[HSE12] CaAl2Te4, (100) film, about 12 Å thick (on the ordered crystal's own axes), with S for the outermost Te: ionisation energy = 6.25 eV
[r²SCAN+SOC] magnesium zirconium nitride (MgZrN2) in I4_1/amd, #141, (101) facet, 16.0 Å film: ionisation energy = 4.31 eV
[HSE12s] CuTa2O6 (copper(II) tantalate) in P-1, #2, (001) facet, 11.9 Å film (remark: not the ground state): ionisation energy = 6.94 eV
[HSE06 hybrid DFT] calcium lead hydride (Ca3PbH2) in Cmcm, #63, (110) facet, 20.8 Å film: ionisation energy = 3.15 eV
[HSEsol] hafnium tungsten sulfide (HfWS4) in P2_1, #4, (100) facet, 11.3 Å film: ionisation energy = 5.17 eV
[DFT (PBEsol)] Ag2CdGeSeTe3 in Cm, #8, (010) facet, 8.8 Å film: ionisation energy = 5.21 eV
[r2SCAN meta-GGA] CaNi2O5 in Pmmn, (100) surface, 8.9 Å film: ionisation energy = 4.50 eV
[GAM] cadmium tin tungsten oxide (CdSnWO6) in P4_2nm, #102, (100) facet, 9.7 Å film: ionisation energy = 7.39 eV
[HSE03] MgZn4S3Te2 in R3m, #160, (11-20) facet, 8.0 Å film: ionisation energy = 6.03 eV
[r2SCAN meta-GGA] LaZnPS in R-3m, #166, (11-20) facet, 10.8 Å film: ionisation energy = 4.30 eV
[DFT (PBEsol)] Ba3SiO in Pnma, #62, (001) facet, 14.8 Å film: ionisation energy = 1.73 eV
[HSE12] Zn2SiO4 (zinc silicate) in I-42m, #121, (101) facet, 12.1 Å film: ionisation energy = 8.58 eV
[r²SCAN+D3(BJ)] Hf3TiS5Se3 in Cm, #8, sheet, 2 layers (remark: doubtful): ionisation energy = 6.18 eV
[DFT-LDA] rubidium cadmium indium chloride (RbCdInCl6) in P312, #149, (11-20) facet, 6.7 Å film: ionisation energy = 7.47 eV
[DFT-LDA] Cs3RbK2Sb2 in P3m1, (11-20) surface, 15.4 Å film: ionisation energy = 1.75 eV
[DFT (PBEsol)] cadmium gallium tin oxide (CdGa2SnO6) in C2/c, #15, (001) facet, 11.1 Å film: ionisation energy = 6.23 eV